Computed values

Q: What does optB88-vdW give for a (110) slab of monoclinic Ti$_3$Nb$_2$Ru$_5$ (P2/m, monoclinic) (11.2 Å slab)?
A: The N(E) within ~0.2 eV of E$_F$ is 0.715 states/eV per atom.

Q: What does HSE06 give for a (110) slab of tetragonal Rh$_4$Al (I4/m, tetragonal) (4.2 Å slab)?
A: The N(E) within ~0.2 eV of E$_F$ is 0.615 states/eV per atom.

Q: What does BEEF-vdW give for the (001) surface of Hf5NbRu6 (Immm) (13.6 Å film)?
A: The N(E) within ~0.2 eV of E$_F$ is 0.549 states/eV per atom.

Task: estimate the r2SCAN result for a (10-10) slab of hexagonal Mg$_3$Pt$_2$PdGa$_3$ (P-62m, hexagonal) (18.1 Å slab) (remark: doubtful).
Answer: N(E) within ~0.2 eV of E$_F$ 0.330 states/eV per atom

Task: estimate the SG4 result for a (100) slab of monoclinic Co$_5$NiAl$_6$ (P2/m, monoclinic) (18.0 Å slab).
Answer: N(E) within ~0.2 eV of E$_F$ 0.549 states/eV per atom

Task: estimate the PBEsol result for a (001)-oriented film of CaIrO$_3$ (calcium iridate) (roughly 10 Å in thickness, outermost O sites occupied by S).
Answer: N(E) within ~0.2 eV of E$_F$ 0.606 states/eV per atom, spin polarisation in the vicinity of the Fermi level -0.17 % and largest local magnetic moment (spin contribution) 0.334 μB

Q: What does N12 give for hexagonal Mg$_2$CoSn (P6$_3$/mmc, hexagonal)?
A: The N(E) within ~0.2 eV of E$_F$ is 0.556 states/eV per atom.

Task: estimate the r²SCAN+rVV10 result for a (110) slab of tetragonal Mg$_4$MnPd$_5$ (P4/mmm, tetragonal) (4.3 Å slab) (remark: not the ground state; doubtful).
Answer: N(E) within ~0.2 eV of E$_F$ 0.360 states/eV per atom

Task: estimate the r2SCAN result for the (100) surface of YScSb (P4/nmm) (6.4 Å film).
Answer: N(E) within ~0.2 eV of E$_F$ 1.269 states/eV per atom

Task: estimate the PBEsol result for Ba2IrO4 (I4/mmm).
Answer: N(E) within ~0.2 eV of E$_F$ 0.518 states/eV per atom

Q: What does PBEsol give for a (110) slab of tetragonal PdNiCu (I4mm, tetragonal) (9.4 Å slab)?
A: The N(E) within ~0.2 eV of E$_F$ is 1.502 states/eV per atom, the spin polarisation in the vicinity of the Fermi level is -67.80 % and the largest local magnetic moment (spin contribution) is 0.688 μB.

Q: What does r2SCAN give for FePtPdNi (R3m)?
A: The N(E) within ~0.2 eV of E$_F$ is 0.826 states/eV per atom, the average electron speed at the Fermi level is 3.967 10⁵ m/s, the spin polarisation in the vicinity of the Fermi level is -63.33 % and the largest local magnetic moment (spin contribution) is 3.210 μB.